Simulation summary

Compound; Space group; System; Theory; Remark; Result; measured
Ba4Ti2PtO10; No. 64; neutral Ti vacancy, 34-atom supercell, referenced to the pure elements; SevenNet-0 (machine-learned potential); -; ΔEf 12.00 eV; -
β1-NiZn; No. 123; (110)-oriented surface, film thickness 7.5 Å; DFT (PBEsol); doubtful; DOS within ~0.2 eV of EF 0.459 states/eV per atom; -
Pb3SeTe2; No. 139; (110)-oriented surface, film thickness 12.7 Å; AM05; -; theoretical E_gap 1.02 eV; -
demicheleite-(Br) (BiSBr); No. 62; neutral antisite Br on the S sublattice, 24-atom supercell, referenced to the pure elements; r2SCAN+D3(BJ); -; ΔEf 0.74 eV; -
LiPd2Sn; No. 225; -; DFT (PBE); -; E_f -0.64 eV/atom; -
InAlNSb; No. 156; -; DFT (PBEsol); -; softest optical mode frequency at q = 0 (negative if unstable) 60.22 cm⁻¹; -
zircon-type ZrSiO4; -; (110)-oriented surface, film thickness 9.4 Å; PBE0@PBE; -; theoretical E_gap 7.04 eV; bulk ZrSiO4 (body-centred tetragonal, I41/amd): band gap 6.5 eV (approximate experimental value)
ordered Sn0.5Ge0.5; No. 186; substitutional P on the Ge site, 5.56% P-doped; r2SCAN+rVV10; -; theoretical energy gap between occupied and unoccupied states 0.000 eV; -
Zn4Se3S; Pm-3m; -; DFT (PBEsol); -; E_f -0.43 eV/atom; -
Janus SnSSe; No. 156; 2D form, layer count 1; PBEsol+D3(BJ); doubtful; ionization potential 6.17 eV; -
Al2NP; No. 156; (11-20)-oriented surface, film thickness 3.5 Å; DFT (PBEsol); doubtful: it includes the strain energy of another functional's geometry; E_surf 0.47 J m-2; -
inverse Heusler Mn2CoAl; No. 216; (110)-oriented surface, film thickness 6.0 Å; DFT (PBEsol); doubtful; "mean nearest-neighbour distance 2.382 Å; slab thickness d between the centres of the outermost atoms 4.453 Å; minimum interatomic distance 2.274 Å"; -
ordered Hf0.5Ti0.5Si; No. 31; (100)-oriented surface, film thickness 5.5 Å; DFT (PBEsol); -; workfunction 4.01 eV; -
CdGa2O4; R3m; -; GFN1-xTB (tight binding); -; "elastic modulus C44 7.30 GPa; highest zone-center phonon frequency of the computed cell 591.7 cm⁻¹; VRH Poisson's ratio 0.397; longitudinal wave speed cL in a polycrystal 3.436 km s⁻¹; transverse elastic wave velocity in the polycrystal 1.418 km s⁻¹; Debye temperature from elastic constants 201.1 K"; -
PdCo2Si6; No. 164; -; DFT (PBEsol); -; DOS within ~0.2 eV of EF 0.255 states/eV per atom; -
NaCl-type CaTe; -; neutral Ca interstitial, 32-atom supercell; PBE+D3; -; "net spin magnetic moment per cell 0.000 μB; maximum local spin moment 0.000 μB"; -